Simulation summary

RPBE on r2SCAN+rVV10 geometries run on a shorted capacitor of polar (Pca21) Hf0.5Zr0.5O2 (001) between W(110) electrodes, 8 cation planes thick, ordered alloy, bcc W strained to fit the film, single domain, polarization counted from cubic fluorite, with Sn in place of all the outermost cations at its top interface, at the top electrode (remark: the same calculation in r2SCAN+rVV10 missed its lab check; an interface reacted; includes any change in the interface's bonding) finished: change in the interfacial barrier E_C − E_F on ferroelectric switching (P away from minus toward the electrode) = -0.10 eV
TASK on r2SCAN+rVV10 geometries run on ferroelectric Pca2_1 Hf₀.₅Zr₀.₅O₂(001) film sandwiched between Mo(110) electrodes under short-circuit conditions, 8 cation planes thick, ordered alloy, bcc Mo strained to fit the film, abrupt single-domain model, polarization counted from cubic fluorite, with 1 O removed for each outermost cation at its top interface, at the bottom electrode (remark: the same calculation in r2SCAN+rVV10 missed its lab check; includes any change in the interface's bonding) finished: change in the interfacial barrier E_C − E_F on ferroelectric switching (P away from minus toward the electrode) = -0.25 eV
spin-polarized r2SCAN+rVV10 on geometries relaxed without spin run on MFM capacitor at V = 0 (film: Pca21 ZrO₂ (001), both electrodes: TiN (111) with Ti termination), 8 cation planes thick, rock-salt TiN strained to fit the film, abrupt single-domain model, polarization counted from cubic fluorite, with 1 O added for each outermost cation at its top interface, at the bottom electrode (remark: the same calculation in r2SCAN+rVV10 missed its lab check; includes any change in the interface's bonding) finished: change in the interfacial barrier E_C − E_F on ferroelectric switching (P away from minus toward the electrode) = 0.41 eV
RPBE on r2SCAN+rVV10 geometries run on ferroelectric Pca2_1 ZrO₂(001) film sandwiched between W(110) electrodes under short-circuit conditions, 8 cation planes thick, bcc W strained to fit the film, abrupt single-domain model, polarization counted from cubic fluorite, with 1/2 O added and 1/2 H added for each outermost cation at its top interface, at the bottom electrode (remark: the same calculation in r2SCAN+rVV10 missed its lab check; includes any change in the interface's bonding) finished: change in the interfacial barrier E_C − E_F on ferroelectric switching (P away from minus toward the electrode) = -0.33 eV
TASK on r2SCAN+rVV10 geometries run on MFM capacitor at V = 0 (film: Pca21 HfO₂ (001), both electrodes: TiN (111) with Ti termination), 8 cation planes thick, rock-salt TiN strained to fit the film, abrupt single-domain model, polarization counted from cubic fluorite, with 1/2 F added for each outermost cation at its top interface, at the top electrode (remark: the same calculation in r2SCAN+rVV10 missed its lab check; includes any change in the interface's bonding) finished: change in the interfacial barrier E_C − E_F on ferroelectric switching (P away from minus toward the electrode) = 0.62 eV
r2SCAN+rVV10 run on a shorted capacitor of polar (Pca21) Hf0.5Zr0.5O2 (001) between Ti-ended TiN(111) electrodes, 8 cation planes thick, ordered alloy, rock-salt TiN strained to fit the film, abrupt single-domain model, polarization counted from cubic fluorite, with Ti in place of all the outermost cations at its top interface, at the top electrode (remark: this method missed its lab check; sensitive to spin; electrons in the film probably pin an interface's barrier; includes any change in the interface's bonding) finished: change in the interfacial barrier E_C − E_F on ferroelectric switching (P away from minus toward the electrode) = 0.65 eV
PBEsol with a finer k-mesh on r2SCAN+rVV10 geometries run on MFM capacitor at V = 0 (film: Pca21 Hf₀.₅Zr₀.₅O₂ (001), both electrodes: TaN (111) with Ta termination), 8 cation planes thick, ordered alloy, rock-salt TaN strained to fit the film, abrupt single-domain model, polarization counted from cubic fluorite, with 1/2 O removed for each outermost cation at its top interface, at the bottom electrode (remark: the same calculation in r2SCAN+rVV10 missed its lab check; an electrode reconstructed; includes any change in the interface's bonding) finished: change in the interfacial barrier E_C − E_F on ferroelectric switching (P away from minus toward the electrode) = -0.80 eV
PBEsol on r2SCAN+rVV10 geometries run on wurtzite Al₀.₆₇Sc₀.₃₃N(0001) capacitor with short-circuited Mo(110) electrodes, 8 cation planes thick, ordered alloy with zigzag chains of the rarer cation, bcc Mo strained to fit the film, abrupt single-domain model, with 1/3 N removed for each outermost cation at its top interface, at the bottom electrode (remark: the same calculation in r2SCAN+rVV10 missed its lab check; includes any change in the interface's bonding) finished: change in the interfacial barrier E_C − E_F on ferroelectric switching (P away from minus toward the electrode) = -0.35 eV
TASK on r2SCAN+rVV10 geometries run on wurtzite AlN(0001) capacitor with short-circuited Pt(111) electrodes, 8 cation planes thick, fcc Pt strained to fit the film, abrupt single-domain model, with 1/3 H added for each outermost cation at its top interface, at the top electrode (remark: the same calculation in r2SCAN+rVV10 missed its lab check; an electrode reconstructed; includes any change in the interface's bonding) finished: change in the interfacial barrier E_C − E_F on ferroelectric switching (P away from minus toward the electrode) = -0.05 eV